Calculated properties

At the r²SCAN+D3(BJ) level, an isolated sheet of monoclinic Mo4ReS8Se2 (space group Cm) (N = 2 layers) (remark: doubtful: the average over energy may be far from the value at the Fermi level itself, and can even change the other way) shows a near-Fermi-level density of states (DOS, window half-width ≈ 0.2 eV) of 0.489 states/eV per atom.
At the r²SCAN+SOC level, monoclinic InAlPSb (space group P2_1/m) shows a near-Fermi-level density of states (DOS, window half-width ≈ 0.2 eV) of 0.297 states/eV per atom.
At the HSE06 level, the rhombohedral Y-Sc compound Y3Sc2 (11-20) surface (space group R-3m) (d_slab = 5.1 Å) shows a near-Fermi-level density of states (DOS, window half-width ≈ 0.2 eV) of 1.650 states/eV per atom.
According to TM, a slab cut parallel to the (110) plane of Mn-Ni-Al compound MnNi2Al3 (approximately 8 Å thick) has a near-Fermi-level density of states (DOS, window half-width ≈ 0.2 eV) of 0.422 states/eV per atom, a spin polarization near the Fermi level of 0.60 % and a highest spin moment of any atom of 3.159 Bohr magnetons.
At the PBEsol level, a slab cut parallel to the (10-10) plane of Y-Rh-Au compound Y3Rh2Au3 (around 12 Å in thickness, indices relative to the ordered structure's axes, outermost Rh exchanged for Ru) shows a near-Fermi-level density of states (DOS, window half-width ≈ 0.2 eV) of 0.460 states/eV per atom.
According to HSE06, the hexagonal Zr-Au-Cu compound Zr3Au3Cu2 (10-10) surface (space group P-62m) (d_slab = 17.8 Å) has a near-Fermi-level density of states (DOS, window half-width ≈ 0.2 eV) of 0.686 states/eV per atom.
According to AM05, the tetragonal Ni-Au compound NiAu4 (110) surface (space group I4/m) (d_slab = 4.5 Å) (remark: doubtful: the average over energy may be far from the value at the Fermi level itself, and can even change the other way) has a near-Fermi-level density of states (DOS, window half-width ≈ 0.2 eV) of 0.884 states/eV per atom.
At the PBEsol level, the tetragonal TiNb3C2N2 (100) surface (space group I4/mmm) (d_slab = 6.6 Å) shows a near-Fermi-level density of states (DOS, window half-width ≈ 0.2 eV) of 0.436 states/eV per atom.
At the r2SCAN level, the tetragonal Mg-Zn-Ga compound Mg4ZnGa (110) surface (space group P4/mmm) (d_slab = 4.6 Å) shows a near-Fermi-level density of states (DOS, window half-width ≈ 0.2 eV) of 0.442 states/eV per atom.
At the PBEsol level, a (101) film of ZrCo2Ni4 (about 11 Å thick (on the ordered crystal's own axes), with Au for the outermost Ni) shows a near-Fermi-level density of states (DOS, window half-width ≈ 0.2 eV) of 0.955 states/eV per atom, a spin polarization near the Fermi level of -43.53 % and a highest spin moment of any atom of 1.576 Bohr magnetons.
According to PBEsol, the (010) surface of Cu2GeSSe2 (space group Imm2) (11.5 Å film) has a near-Fermi-level density of states (DOS, window half-width ≈ 0.2 eV) of 0.191 states/eV per atom.
At the HISS level, NbAu2 (space group P6/mmm) shows a near-Fermi-level density of states (DOS, window half-width ≈ 0.2 eV) of 0.215 states/eV per atom and an average Fermi velocity of 8.224 10⁵ m/s.